Crystal & System & Theory & Remark & Harmonic freq. (intensity-weighted avg.) [cm^-1] \\
\hline
(101) surface of α-cristobalite SiO$_{2}$ with 4.9 Q³ silanols/nm² & band of the symmetric C-H stretch of CH3 bonded to N (4 modes per cell) at the reacting site after the step O-Mo(NMe2)3* → O-MoH(NMe2)2* + MeN=CH2 (earlier: Mo(NMe2)4 binds at O-H and loses NMe2 as HNMe2), 1.6 nm² surface cell & PBEsol & such values missed their lab check in r2SCAN+rVV10; the product may have lower forms & 2902 \\